First-principles data

At the ωB97M-V/SMD//B3LYP-D4 level, the third intermediate in the aqueous cleavage of the Ta-O bond of TaO(OH)2-OTaO(OH)2 (a cluster model of Ta2O5) by two HF (3 further explicit waters, etchant at 1 mol/L, its parts already together, a path on which the metal first binds the new group; at this point: with the bond whole and a new group other than water on the metal) shows a Wiberg bond index of the Ta–O bond to the leaving group of 0.46.